Calculated properties

Calculations on Li8SrAg (R-3m) with r2SCAN yield a magnetization M of 0.0 Bohr magnetons per atom. Calculations on FeNiBeSi2 (No. 156) with r2SCAN yield a magnetization M of 0.2 Bohr magnetons per atom. Calculations on KAlF4 (potassium aluminum tetrafluoride) (No. 127) with r²SCAN+rVV10 yield a magnetization M of 0.0 Bohr magnetons per atom. Calculations on AuHS (No. 12) with r²SCAN+D4 yield a magnetization M of 0.0 Bohr magnetons per atom.